Calculated properties

| Crystal | Space group | Functional | Remark | Result |
|---|---|---|---|---|
| BaSrPdSi3 | Fmmm | r²SCAN | - | electric field gradient V_zz at Ba -7.33 ×10²¹ V/m²; EFG asymmetry (Ba) 0.06; size of the Ba NMR quadrupolar coupling C_Q 41.8 MHz; highest nuclear quadrupole resonance frequency of barium 20.9 MHz; electric field gradient V_zz at Sr -3.88 ×10²¹ V/m²; EFG asymmetry (Sr) 0.06 |
| antiperovskite Mn3AgN | Pm-3m | r²SCAN | - | electric field gradient V_zz at Mn -4.83 ×10²¹ V/m²; EFG asymmetry (Mn) 0.00; size of the Mn NMR quadrupolar coupling C_Q 38.6 MHz; highest nuclear quadrupole resonance frequency of manganese 11.6 MHz; electric field gradient V_zz at Ag 0.00 ×10²¹ V/m²; electric field gradient V_zz at N 0.00 ×10²¹ V/m² |
| CaAl2Br8 | C2/m | r2SCAN+rVV10 | - | m_e* (DOS) 0.46 m_0; effective density of states in the conduction band at 300 K 7.9e+18 per cm³; spacing of the two lowest CBs 0.71 eV; hole effective mass m_h* 5.1 m_0; hole DOS mass m_dh 5.1 m_0; valence-band effective DOS at 300 K 2.9e+20 per cm³ |
| La3Mg3Ir2Au | P-62m | r²SCAN | metallic, and in good metals electrons carry most of the heat | B/G ratio 2.82; longitudinal speed of sound 3.65 km/s; transverse sound velocity 1.79 km/s; Debye-averaged speed of sound 2.01 km/s; Debye temperature (Θ_D) 210 K; lower limit of lattice thermal conductivity 0.50 W/(m K) |
| Li3Mn4PaO12 | Im-3 | r2SCAN+U | - | oxygen 2p occupation number per atom 4.9; DOS-weighted average of E − E_VBM over occupied O 2p states -2.65 eV |
| CaBiF5 | P21/c | r²SCAN | - | formation energy -3.3 eV atom⁻¹ |
| Na3LiNp2O6 | P-1 | r2SCAN shifted to the HSE06 gap | - | refractive index in the long-wavelength limit 1.87; optical dielectric constant 3.50; refractive index at a wavelength of 589 nm 1.92; long-wavelength Δn 0.154; Δn at 589 nm 0.192; Abbe value 21 |
| Ca2CrO3(PO4) | Cm | r2SCAN+U | - | incompressibility 86 GPa |
| Y3Cu3Sb4 | I-43d | GW (G₀W₀@r2SCAN) | - | quasiparticle weight at the valence band maximum 0.77; Z factor at the conduction band edge 0.76 |
| Fr2LiCeBr6 | Fm-3m | r2SCAN+U | - | μ_0M_s 0.032 T |
| Ti2SiN | P63/mmc | r²SCAN | - | plasma frequency 4.93 eV; r.m.s. Fermi speed 6.01 ×10⁵ m/s; resistivity–mean free path product (ρλ) 13.0 ×10⁻¹⁶ Ω m²; plasma frequency along the direction where it is lowest 2.71 eV; maximum plasma frequency 5.72 eV; figure of merit ρλ along the optimal transport axis 9.75 ×10⁻¹⁶ Ω m² |
| Nb2O3 | R-3 | r²SCAN | - | hydrostatic pressure coefficient of the energy gap 8.9 meV/GPa; calculated dE_g/d ln V -1.38 eV; calculated logarithmic volume derivative of the minimum direct bandgap 0.13 eV; bulk modulus (K) 155 GPa |
| Cs2LiAgSe2 | Ibam | r2SCAN+rVV10 shifted to the HSE06 gap | - | refractive index in the long-wavelength limit 2.23; optical dielectric constant 4.96; refractive index at a wavelength of 589 nm 2.38; long-wavelength Δn 0.051; Δn at 589 nm 0.079; direct absorption onset at α = 1 μm⁻¹ 2.64 eV |
| Mn2VO4 | Cm | r2SCAN+U | - | magnetization M 0.9 μ_B/atom |
| Ba3Pd7Al2 | R-3m | r²SCAN | - | ρλ figure of merit along the worst transport axis 33.0 ×10⁻¹⁶ Ω m² |
| Ca2HfRuO6 | P21/c | r²SCAN | - | size of the Hf NMR quadrupolar coupling C_Q 398 MHz; highest nuclear quadrupole resonance frequency of hafnium 78.2 MHz; electric field gradient V_zz at Ru 17.6 ×10²¹ V/m²; EFG asymmetry (Ru) 0.31; size of the Ru NMR quadrupolar coupling C_Q 195 MHz; highest nuclear quadrupole resonance frequency of ruthenium 57.5 MHz |